Calculated properties

1. Ba2SnTiO6 (Fm-3m), (001) in-plane biaxial strain of +2%: PET-OMAD-S (machine-learned potential) energy relative to the unstrained structure 9.665 meV atom⁻¹, mean biaxial stress (tension positive) 5.610 GPa